Computed values

## Cu3Mg5Au6 (Amm2)
HSE06 results
remark: doubtful: it includes the strain energy of another functional's geometry
mixing energy relative to Au3Mg4 and Au3Cu4 in the I4/mmm structure: -19.33 meV per atom